Compound  Space group  System  Method  Result
NiAl (nickel monoaluminide)  No. 221  [011]-oriented step edge on the aluminum-terminated (100) face, unreconstructed, one layer high, from the vicinal (5 -1 1) surface with terraces 10.1 Å wide, second lowest-energy edge termination in PBEsol at midway chemical potentials, whose least coordinated atom is Al with 6 neighbours, stoichiometric, for the Ni atom with 10 neighbours within 2.98 Å  DFT-PBEsol  outward relaxation perpendicular to the vicinal surface relative to the bulk-terminated position 0.00 Å; average relative bond-length change Δd/d_bulk -1.9 %; εd − EF (occupied states only) -2.53 eV
RuAl  Pm-3m  step along [010] on the Al-ended (100) surface, unreconstructed, one layer high, from the vicinal (401) surface with terraces 11.9 Å wide, lowest-energy edge termination in PBEsol at midway chemical potentials, whose least coordinated atom is Al with 6 neighbours, with 0.5 more Al atoms per period than the crystal and its terraces would have, mean over the Al atoms with 9 neighbours within 3.09 Å  DFT-PBEsol  outward relaxation perpendicular to the vicinal surface relative to the bulk-terminated position -0.17 Å; average relative bond-length change Δd/d_bulk -2.5 %